tetragonal AgInTe$_{2}$ [I-42d] was studied in TASK, where its calculated max. energy gap near E$_{F}$ equals 0.957 eV and its calculated highest occupied to lowest unoccupied eigenvalue gap equals 0.957 eV. In experiments on it, the band gap is 0.99 eV (300 K, indirect, absorption). Within PET-MAD-S 1.6 (machine-learned potential), hexagonal HfV$_{6}$Ge$_{6}$(10-11) [P6/mmm] (11.7 Å film) is found to have a γ$_{surf}$ of 2.02 J/m². Within AM05, trigonal GaBN$_{2}$(11-20) [P3m1] (8.6 Å film) is found to have an ionisation energy of 5.09 eV. Within optB88-vdW, trigonal RhCoNiAl$_{3}$(11-20) [P3m1] (6.1 Å film) is found to have a vacuum work function of 4.78 eV. orthorhombic WSSe [Pnma] was studied in DFT-LDA (remark: doubtful: it includes the strain energy of another functional's geometry), where its formation energy equals -0.81 eV per atom. HfPo [P63/mmc] was studied in OFR2 (remark: doubtful: it includes the strain energy of another functional's geometry), where its formation energy equals -0.18 eV per atom. Within HSEsol, monoclinic Sr$_{5}$AgO$_{6}$ [C2/m] is found to have an electronic DOS in a window of about ±0.4 eV centered on the Fermi energy of 0.245 states/eV per atom. Within r2SCAN meta-GGA, a two-dimensional (2D) nanosheet of CdI2-type HfTe$_{2}$ (3 layers) is found to have an electronic DOS in a window of about ±0.2 eV centered on the Fermi energy of 0.160 states/eV per atom. Within HSE06 hybrid DFT, the (001) surface of LaPdSn [Pnma] (4.0 Å film) is found to have an electronic DOS in a window of about ±0.2 eV centered on the Fermi energy of 0.612 states/eV per atom. trigonal Zr$_{2}$O(11-20) [P-3m1] (6.5 Å film) was studied in MS-PBEl (remark: doubtful: it includes the strain energy of another functional's geometry), where its γ$_{surf}$ equals 1.82 J/m². Within r2SCAN+D3(BJ), monoclinic Bi$_{2}$In$_{2}$Ga$_{2}$Se$_{9}$ [C2/m] is found to have a formation energy of -0.53 eV per atom. A two-dimensional (2D) nanosheet of monoclinic Hf$_{3}$PtSe$_{8}$ [C2/m] (2 layers) was studied in rVV10, where its electron affinity (EA) equals 5.10 eV. NaIBr2 [P63/mmc] was studied in r2SCAN meta-GGA, where its hole effective mass m$_{h}$* harmonically averaged over directions equals 1.454 mₑ. Within vdW-DF3-opt1, a neutral Si vacancy in ScZrSi [P4/nmm] (24-atom cell) is found to have an electronic DOS in a window of about ±0.4 eV centered on the Fermi energy of 0.903 states/eV per atom. Within r2SCAN+rVV10, a neutral tellurium vacancy (V$_{\mathrm{Te}}$) (site 7 of 7) in trigonal ScGeSb$_{3}$Te$_{7}$ [P3m1] (36-atom cell) (remark: doubtful) is found to have a net spin magnetisation per cell of 0.222 μB and a largest on-site spin moment of 0.045 μB. tetragonal VNbW$_{2}$O$_{10}$ [P4mm] was studied in PBEsol+DMFT, where its largest screened d-shell local moment in the paramagnetic phase equals 0.818 μB and its largest instantaneous d-shell moment m$_{inst}$ equals 1.575 μB. A neutral silicon antisite on the carbon site (Si$_{\mathrm{C}}$) (next to 3 Ta and 3 Ti) in trigonal TaTi$_{2}$C$_{2}$Si [P-3m1] (48-atom cell, from the pure elements) was studied in HSE06 hybrid DFT (remark: doubtful: it includes the strain energy of another functional's geometry), where its ΔE$_{f}$ equals 4.01 eV. Within DFT-LDA, a neutral In vacancy in InAlI4 [P21/m] (24-atom cell, from the pure elements) (remark: doubtful: it includes the strain energy of another functional's geometry) is found to have a ΔE$_{f}$ of 1.11 eV. tetragonal CrAl(110) [P4/nmm] (12.6 Å film) was studied in HSEsol, where its vacuum work function equals 4.67 eV. Within r2SCAN+SOC, the (100) surface of LaCN2F [Cmcm] (3.8 Å film) is found to have an ionisation energy of 6.48 eV. hexagonal Y$_{3}$MnAl$_{3}$Ge$_{2}$(10-10) [P-62m] (6.0 Å film) was studied in PET-OMat-S (machine-learned potential) (remark: not the ground state), where its γ$_{surf}$ equals 1.19 J/m². orthorhombic RhAsTe [Pca2$_{1}$] was studied in BEEF-vdW, where its electron effective mass equals 1.27 mₑ. Within optPBE-vdW, a neutral N-on-C antisite in Zr4CuC2N [R-3m] (32-atom cell) (remark: doubtful: the cells may differ in a second way, such as a distortion that only some of them made, so their differences needn't come from the stated change) is found to have an electronic DOS in a window of about ±0.4 eV centered on the Fermi energy of 0.496 states/eV per atom. monoclinic Ca$_{2}$W$_{2}$N$_{5}$(110) [C2/m] (14.0 Å film) was studied in r2SCAN+SOC (remark: doubtful: it includes the strain energy of another functional's geometry), where its γ$_{surf}$ equals 1.26 J/m².